Computed values

Calculations on CaAg2SnSe4 (I-42m) with r²SCAN yield a heat of formation of -0.74 eV per atom.